First-principles data

1. CoPd9Cu2 in P4/mmm: DFT (r2SCAN) site moments (Co) 2.36 μB
2. CaPt$_{2}$O$_{6}$ in P-31m: DFT (r2SCAN) site moments (Pt) 0.31 μB, site moments (O) 0.19 μB